Calculated properties

bixbyite In2O3 in Ia-3, vacancy of In, charge +1, spin 1, on the In site with 6 O at a mean 2.19 Å, about C1 symmetry, nucleus: In with 6 O at 2.12 to 2.47 Å, 4.17 Å from the atom with the most spin, mean of 2 alike | DD-PBE0 on HSE06 geometries (remark: a lower, rearranged state exists; the state is in doubt; the isotropic part lacks core polarization) | ¹¹⁵In isotropic hyperfine constant -15.6 MHz | axial component of the ¹¹⁵In hyperfine tensor, (A∥ − a_iso)/2 0.34 MHz